Computed values

Ca3Rh2Bi3 (Cmcm) | r2SCAN | imaginary part of the interband dielectric function averaged over 800–2500 nm 19.4 | volume-normalized absorption cross-section of a small spherical particle in water, averaged over λ = 700–1350 nm 7.8 μm² per μm³ | volume-normalized absorption cross-section of a small spherical particle in water, averaged over λ = 400–700 nm 19.0 μm² per μm³
NiTaO4(111) surface (P2/c, monoclinic) | r2SCAN | γ_surf 1.65 J m⁻²